Simulation summary

gaseous MoClBr2, name: dibromochloromolybdenum by binary-encounter-Bethe (BEB) theory on G0W0 levels//ωB97X-D3(BJ) (remark: not checked against measurements) -> electron-impact total ionization cross section (TICS) at 70 eV 17.0 Å², electron-impact total ionization cross section (TICS) at 100 eV 16.1 Å², electron-impact total ionization cross section (TICS) at 200 eV 12.3 Å², electron-impact total ionization cross section (TICS) at 500 eV 6.99 Å², electron-impact total ionization cross section (TICS) at 1000 eV 4.18 Å²
gaseous SiCl2(NH3), name: amminedichlorosilicon by binary-encounter-Bethe (BEB) theory on G0W0 levels//ωB97X-D3(BJ) (remark: not checked against measurements) -> electron-impact total ionization cross section (TICS) at 70 eV 14.2 Å², electron-impact total ionization cross section (TICS) at 100 eV 13.4 Å², electron-impact total ionization cross section (TICS) at 200 eV 10.1 Å², electron-impact total ionization cross section (TICS) at 500 eV 5.73 Å², electron-impact total ionization cross section (TICS) at 1000 eV 3.42 Å²
gaseous RhCl(OH), name: chloro(hydroxo)rhodium by binary-encounter-Bethe (BEB) theory on G0W0 levels//ωB97X-D3(BJ) (remark: not checked against measurements) -> electron-impact total ionization cross section (TICS) at 70 eV 11.4 Å², electron-impact total ionization cross section (TICS) at 100 eV 11.2 Å², electron-impact total ionization cross section (TICS) at 200 eV 9.21 Å², electron-impact total ionization cross section (TICS) at 500 eV 5.57 Å², electron-impact total ionization cross section (TICS) at 1000 eV 3.42 Å²
gaseous WSF, name: fluorosulfidotungsten by binary-encounter-Bethe (BEB) theory on G0W0 levels//ωB97X-D3(BJ) (remark: not checked against measurements) -> electron-impact total ionization cross section (TICS) at 70 eV 10.5 Å², electron-impact total ionization cross section (TICS) at 100 eV 10.1 Å², electron-impact total ionization cross section (TICS) at 200 eV 8.00 Å², electron-impact total ionization cross section (TICS) at 500 eV 4.73 Å², electron-impact total ionization cross section (TICS) at 1000 eV 2.88 Å²
gaseous SiMe3(NHSiMe3), name: hexamethyldisilazane (HMDS) by binary-encounter-Bethe (BEB) theory on G0W0 levels//ωB97X-D3(BJ) (remark: not checked against measurements) -> electron-impact total ionization cross section (TICS) at 70 eV 28.8 Å², electron-impact total ionization cross section (TICS) at 100 eV 27.6 Å², electron-impact total ionization cross section (TICS) at 200 eV 21.4 Å², electron-impact total ionization cross section (TICS) at 500 eV 12.3 Å², electron-impact total ionization cross section (TICS) at 1000 eV 7.36 Å²
gaseous VCl3(OEt), name: trichloro(ethoxo)vanadium by binary-encounter-Bethe (BEB) theory on G0W0 levels//ωB97X-D3(BJ) (remark: not checked against measurements) -> electron-impact total ionization cross section (TICS) at 70 eV 20.7 Å², electron-impact total ionization cross section (TICS) at 100 eV 20.3 Å², electron-impact total ionization cross section (TICS) at 200 eV 16.2 Å², electron-impact total ionization cross section (TICS) at 500 eV 9.59 Å², electron-impact total ionization cross section (TICS) at 1000 eV 5.83 Å²
gaseous GeCl2(OH), name: dichloro(hydroxo)germanium by binary-encounter-Bethe (BEB) theory on G0W0 levels//ωB97X-D3(BJ) (remark: not checked against measurements) -> electron-impact total ionization cross section (TICS) at 70 eV 11.8 Å², electron-impact total ionization cross section (TICS) at 100 eV 11.4 Å², electron-impact total ionization cross section (TICS) at 200 eV 8.91 Å², electron-impact total ionization cross section (TICS) at 500 eV 5.16 Å², electron-impact total ionization cross section (TICS) at 1000 eV 3.10 Å²
gaseous SiMe3(OPh), name: trimethyl(phenoxy)silane by binary-encounter-Bethe (BEB) theory on G0W0 levels//ωB97X-D3(BJ) (remark: not checked against measurements) -> electron-impact total ionization cross section (TICS) at 70 eV 28.3 Å², electron-impact total ionization cross section (TICS) at 100 eV 27.5 Å², electron-impact total ionization cross section (TICS) at 200 eV 21.6 Å², electron-impact total ionization cross section (TICS) at 500 eV 12.6 Å², electron-impact total ionization cross section (TICS) at 1000 eV 7.63 Å²
gaseous SeEt2, name: diethylselenium by binary-encounter-Bethe (BEB) theory on G0W0 levels//ωB97X-D3(BJ) (remark: not checked against measurements) -> electron-impact total ionization cross section (TICS) at 70 eV 17.0 Å², electron-impact total ionization cross section (TICS) at 100 eV 16.1 Å², electron-impact total ionization cross section (TICS) at 200 eV 12.3 Å², electron-impact total ionization cross section (TICS) at 500 eV 7.04 Å², electron-impact total ionization cross section (TICS) at 1000 eV 4.22 Å²
gaseous Co(acac)3, name: tris(acetylacetonato)cobalt by binary-encounter-Bethe (BEB) theory on G0W0 levels//ωB97X-D3(BJ) (remark: not checked against measurements) -> electron-impact total ionization cross section (TICS) at 70 eV 52.3 Å², electron-impact total ionization cross section (TICS) at 100 eV 52.1 Å², electron-impact total ionization cross section (TICS) at 200 eV 43.1 Å², electron-impact total ionization cross section (TICS) at 500 eV 26.2 Å², electron-impact total ionization cross section (TICS) at 1000 eV 16.2 Å²
gaseous Hf(OMe)3(OSiMe3), name: trimethoxo(trimethylsiloxo)hafnium by binary-encounter-Bethe (BEB) theory on Hartree-Fock orbitals with an ωB97M-V threshold (remark: not checked against measurements) -> electron-impact total ionization cross section (TICS) at 70 eV 29.4 Å², electron-impact total ionization cross section (TICS) at 100 eV 29.1 Å², electron-impact total ionization cross section (TICS) at 200 eV 23.8 Å², electron-impact total ionization cross section (TICS) at 500 eV 14.2 Å², electron-impact total ionization cross section (TICS) at 1000 eV 8.69 Å²
gaseous ScO(OH), name: hydroxooxoscandium by binary-encounter-Bethe (BEB) theory on G0W0 levels//ωB97X-D3(BJ) (remark: not checked against measurements) -> electron-impact total ionization cross section (TICS) at 70 eV 8.45 Å², electron-impact total ionization cross section (TICS) at 100 eV 8.45 Å², electron-impact total ionization cross section (TICS) at 200 eV 7.05 Å², electron-impact total ionization cross section (TICS) at 500 eV 4.32 Å², electron-impact total ionization cross section (TICS) at 1000 eV 2.67 Å²
gaseous Sc(tBu)Cl2, name: (tert-butyl)dichloroscandium by binary-encounter-Bethe (BEB) theory on Hartree-Fock orbitals with an ωB97M-V threshold (remark: not checked against measurements) -> electron-impact total ionization cross section (TICS) at 70 eV 20.0 Å², electron-impact total ionization cross section (TICS) at 100 eV 19.3 Å², electron-impact total ionization cross section (TICS) at 200 eV 15.2 Å², electron-impact total ionization cross section (TICS) at 500 eV 8.86 Å², electron-impact total ionization cross section (TICS) at 1000 eV 5.35 Å²
gaseous Hf(OMe)4(py), name: tetramethoxo(pyridine)hafnium by binary-encounter-Bethe (BEB) theory on G0W0 levels//ωB97X-D3(BJ) (remark: not checked against measurements) -> electron-impact total ionization cross section (TICS) at 70 eV 38.4 Å², electron-impact total ionization cross section (TICS) at 100 eV 37.8 Å², electron-impact total ionization cross section (TICS) at 200 eV 30.6 Å², electron-impact total ionization cross section (TICS) at 500 eV 18.3 Å², electron-impact total ionization cross section (TICS) at 1000 eV 11.2 Å²
gaseous Si(OMe)3(dmp), name: (3-dimethylaminopropyl)trimethoxysilane by binary-encounter-Bethe (BEB) theory on Hartree-Fock orbitals with an ωB97M-V threshold (remark: not checked against measurements) -> electron-impact total ionization cross section (TICS) at 70 eV 30.4 Å², electron-impact total ionization cross section (TICS) at 100 eV 30.1 Å², electron-impact total ionization cross section (TICS) at 200 eV 24.5 Å², electron-impact total ionization cross section (TICS) at 500 eV 14.6 Å², electron-impact total ionization cross section (TICS) at 1000 eV 8.92 Å²
gaseous PMe, name: methylphosphorus by binary-encounter-Bethe (BEB) theory on G0W0 levels//ωB97X-D3(BJ) (remark: not checked against measurements) -> electron-impact total ionization cross section (TICS) at 70 eV 7.19 Å², electron-impact total ionization cross section (TICS) at 100 eV 6.72 Å², electron-impact total ionization cross section (TICS) at 200 eV 5.03 Å², electron-impact total ionization cross section (TICS) at 500 eV 2.82 Å², electron-impact total ionization cross section (TICS) at 1000 eV 1.67 Å²